Calculated properties

Formula & System & Method & Remark & Net N growth per cycle (400 °C) [atoms/nm²] & Net Ti growth per cycle (400 °C) [atoms/nm²] \\
\hline
thermal ALD of TiN on N/Ti-terminated TiN(100) from Ti(CH3)2Cp2, then H2, then NH3 & doses: 10 Pa for 2 s then 100 Pa for 10 s then 100 Pa for 10 s, with 5 s purges & a mean-field microkinetic model on optB88-vdW//rev-vdW-DF2 (worse than guessing on published processes) & this model missed its lab check; the model lacks some of a nitride's states, so a lack of growth may be false; the model has no sink for the precursor's carbon, so any that stays limits growth; self-limited growth, with solid C favoured & 2.3 & 2.3 \\